* a Si dangling bond (backed by two Ge and one O) near the interface of HfO2/SiO2 on Si0.75Ge0.25(001) strained to Si, 0.4 Å into the Si0.75Ge0.25 from interface 4, the lower (001) face of Si0.75Ge0.25 against SiO2, total charge 0, reaction: Si• + HF → Si-F + H: r²SCAN+rVV10 + transition-state theory with a kT/h prefactor (remark: one path at one site in one model; the released atom ends up bonded, not free; an end point may not be fully relaxed; more than one step, with one saddle converged; not checked against measurements) log10 of the ZPE-corrected reverse rate constant in s⁻¹ at 125 °C -19.4, log10 of the ZPE-corrected reverse rate constant in s⁻¹ at 400 °C -6.0
* an O vacancy near the interface of SiO2 on the polar faces of 4H-SiC, 5.2 Å into the amorphous SiO2 from interface 1, the Si face, (0001), of 4H-SiC against SiO2, total charge 0, reaction: Si-Si + a free H atom → Si• + H-Si, or a bridge of H: RPBE + transition-state theory with a kT/h prefactor (remark: one path at one site in one model; more than one step, with one saddle converged; not checked against measurements) log10 of the ZPE-corrected reverse rate constant in s⁻¹ at 125 °C -3.4, log10 of the ZPE-corrected reverse rate constant in s⁻¹ at 400 °C 3.5
* oxygen vacancy near the interface of silicon (001) with HfO$_{2}$, 2.7 Å into the amorphous HfO2 from interface 1, the upper (001) face of Si against HfO2, total charge +2, reaction: H in the O vacancy + H on a nearby anion → the vacancy + H2: HSE06 + transition-state theory with a kT/h prefactor (remark: one path at one site in one model; the vacancy has moved by the end; not checked against measurements) log10 of the ZPE-corrected reverse rate constant in s⁻¹ at 125 °C -7.5, log10 of the ZPE-corrected reverse rate constant in s⁻¹ at 400 °C 1.0
* •Si≡Si_2O centre near the interface of Si(001)/SiO$_{2}$/La:HfO$_{2}$, 0.5 Å into the Si from interface 1, the upper (001) face of Si against SiO2, total charge +1, reaction: Si-H → bare Si + H in a nearby bond: HSE06 + transition-state theory with a kT/h prefactor (remark: one path at one site in one model; this method missed its lab check) log10 of the ZPE-corrected reverse rate constant in s⁻¹ at 125 °C 6.5, log10 of the ZPE-corrected reverse rate constant in s⁻¹ at 400 °C 9.4
* an O vacancy near the interface of Al2O3 on Si(001), 0.5 Å into the amorphous Al2O3 from interface 2, the lower (001) face of Si against Al2O3, total charge +1, reaction: H in the O vacancy → the vacancy + H on a nearby anion: r²SCAN + transition-state theory with a kT/h prefactor (remark: one path at one site in one model; the products have a lower arrangement; not checked against measurements) log10 of the ZPE-corrected reverse rate constant in s⁻¹ at 125 °C -5.4, log10 of the ZPE-corrected reverse rate constant in s⁻¹ at 400 °C 2.3
* silicon dangling bond back-bonded to three oxygen atoms near the interface of SiO$_{2}$ with Si(110), 4.3 Å into the amorphous SiO2 from interface 2, total charge 0, reaction: Si-H + H2O → Si-OH + H2: RPBE + transition-state theory with a kT/h prefactor (remark: one path at one site in one model; may include a change elsewhere in the stack; not checked against measurements) log10 of the ZPE-corrected reverse rate constant in s⁻¹ at 125 °C -12.7, log10 of the ZPE-corrected reverse rate constant in s⁻¹ at 400 °C -2.0
* germanium dangling bond with two Si back-bonds and one Ge back-bond near the SiO$_{2}$/Si$_{0.5}$Ge$_{0.5}$(001) interface, Si$_{0.5}$Ge$_{0.5}$ relaxed, 0.9 Å into the Si0.5Ge0.5 from interface 1, total charge 0, reaction: Ge-H → H in one of that atom's back bonds: HISS + transition-state theory with a kT/h prefactor (remark: one path at one site in one model; the products have a lower arrangement; the same calculation in HSE06 missed its lab check) log10 of the ZPE-corrected reverse rate constant in s⁻¹ at 125 °C 10.0, log10 of the ZPE-corrected reverse rate constant in s⁻¹ at 400 °C 11.4
* an In dangling bond (backed by two P and one O) near the interface of Al2O3 on In-terminated InP(001), 0.4 Å into the InP from interface 2, the lower cation-terminated (001) face of InP against Al2O3, total charge 0, reaction: In-H → H in one of that atom's back bonds: HISS + transition-state theory with a kT/h prefactor (remark: one path at one site in one model; the bonds that change differ from those named; the products have a lower arrangement; not checked against measurements) log10 of the ZPE-corrected reverse rate constant in s⁻¹ at 125 °C 3.3, log10 of the ZPE-corrected reverse rate constant in s⁻¹ at 400 °C 7.5
* normal Si-Si bond near the interface between SiO$_{2}$ and Si$_{0.75}$Ge$_{0.25}$(001) strained to the Si lattice constant, 1.5 Å into the Si0.75Ge0.25 from interface 1, total charge 0, reaction: Si-Si + HF → Si-F + H-Si: r²SCAN + transition-state theory with a kT/h prefactor (remark: one path at one site in one model; not checked against measurements) log10 of the ZPE-corrected reverse rate constant in s⁻¹ at 125 °C -8.8, log10 of the ZPE-corrected reverse rate constant in s⁻¹ at 400 °C 0.3
* oxygen vacancy near the interface of germanium (001) with GeO$_{2}$, 1.9 Å into the amorphous GeO2 from interface 1, total charge 0, reaction: Ge-Ge + HF → Ge-F + H-Ge: HSE06 + transition-state theory with a kT/h prefactor (remark: one path at one site in one model; the products have a lower arrangement; not checked against measurements) log10 of the ZPE-corrected reverse rate constant in s⁻¹ at 125 °C -3.3, log10 of the ZPE-corrected reverse rate constant in s⁻¹ at 400 °C 3.6
* V_O near the interface of orthorhombic HfO$_{2}$ with its (100) face on amorphous SiO$_{2}$, 5.0 Å into the amorphous SiO2 from interface 1, total charge 0, reaction: Si-Si + a free H atom → Si• + H-Si, or a bridge of H: r²SCAN + transition-state theory with a kT/h prefactor (remark: one path at one site in one model; an end point may not be fully relaxed; may include a change elsewhere in the stack; not checked against measurements) log10 of the ZPE-corrected reverse rate constant in s⁻¹ at 125 °C -2.7, log10 of the ZPE-corrected reverse rate constant in s⁻¹ at 400 °C 3.9
* O vacancy near the amorphous La$_{2}$O$_{3}$/amorphous HfO$_{2}$ interface, 1.3 Å into the amorphous HfO2 from interface 1, total charge +1, reaction: H in the O vacancy → the vacancy + H on a nearby anion: HISS + transition-state theory with a kT/h prefactor (remark: one path at one site in one model; the products have a lower arrangement; not checked against measurements) log10 of the ZPE-corrected reverse rate constant in s⁻¹ at 125 °C 5.7, log10 of the ZPE-corrected reverse rate constant in s⁻¹ at 400 °C 8.9
* near-interface In dangling bond back-bonded to two As and two O atoms at Al$_{2}$O$_{3}$ on In-terminated InAs(001), 1.0 Å into the InAs from interface 1, the upper cation-terminated (001) face of InAs against Al2O3, total charge 0, reaction: In• + HF → In-F + H: HISS + transition-state theory with a kT/h prefactor (remark: one path at one site in one model; the released atom ends up bonded, not free; an end point may not be fully relaxed; may include a change elsewhere in the stack; a carrier stays in the bands, so the reacting atoms have another charge; not checked against measurements) log10 of the ZPE-corrected reverse rate constant in s⁻¹ at 125 °C 8.6, log10 of the ZPE-corrected reverse rate constant in s⁻¹ at 400 °C 10.6
* nitrogen vacancy (V_N) in the vicinity of the HfO$_{2}$/GaN(0001) interface, 0.9 Å into the GaN from interface 2, the N face, (000-1), of GaN against HfO2, total charge +2, reaction: H in the N vacancy → the vacancy + H on a nearby anion: HISS + transition-state theory with a kT/h prefactor (remark: one path at one site in one model; the products have a lower arrangement; not checked against measurements) log10 of the ZPE-corrected reverse rate constant in s⁻¹ at 125 °C -0.5, log10 of the ZPE-corrected reverse rate constant in s⁻¹ at 400 °C 5.2
* ordinary Si-Si bond in the interfacial region of SiO$_{2}$ on relaxed Si$_{0.25}$Ge$_{0.75}$(001), 0.7 Å into the Si0.25Ge0.75 from interface 2, total charge 0, reaction: Si-Si + H2O → Si-OH + H-Si: HISS + transition-state theory with a kT/h prefactor (remark: one path at one site in one model; the bonds that change differ from those named; not checked against measurements) log10 of the ZPE-corrected reverse rate constant in s⁻¹ at 125 °C -8.3, log10 of the ZPE-corrected reverse rate constant in s⁻¹ at 400 °C 0.6
* a regular O atom near the interface of amorphous Al2O3 on SnO(001), 2.6 Å into the amorphous Al2O3 from interface 2, total charge +1, reaction: O-H → H on another O, sought towards the channel's middle: r²SCAN+rVV10 + transition-state theory with a kT/h prefactor (remark: one path at one site in one model; not checked against measurements) log10 of the ZPE-corrected reverse rate constant in s⁻¹ at 125 °C -1.0, log10 of the ZPE-corrected reverse rate constant in s⁻¹ at 400 °C 4.9